Calculated properties

crystal  functional  remark  result
H loss from cyclo[CH<sub>2</sub>CH<sub>2</sub>CH<sub>2</sub>CH<sub>2</sub>CH]* to the surface, giving cyclo[CH<sub>2</sub>CH<sub>2</sub>CH<sub>2</sub>CHCH]* + H*, on Mo(321)  harmonic transition-state theory on r²SCAN+rVV10//rev-vdW-DF2  the same calculation in rev-vdW-DF2 missed its lab check on barriers  log10 of the forward rate constant in s⁻¹ (200 °C) 12.4; log10 of the forward rate constant in s⁻¹ (300 °C) 12.5; log10 of the forward rate constant in s⁻¹ (400 °C) 12.6; log10 of the backward rate constant in s⁻¹ (300 °C, per site at unit coverages) 7.0
the reaction C2H4* + O* → CH2CH* + OH* on Ru(10-11)  harmonic transition-state theory on optB88-vdW//rev-vdW-DF2  the same calculation in rev-vdW-DF2 missed its lab check on barriers  log10 of the forward rate constant in s⁻¹ (200 °C, per site at unit coverages) 1.6; log10 of the forward rate constant in s⁻¹ (300 °C, per site at unit coverages) 3.6; log10 of the forward rate constant in s⁻¹ (400 °C, per site at unit coverages) 5.0; log10 of the backward rate constant in s⁻¹ (300 °C, per site at unit coverages) 6.1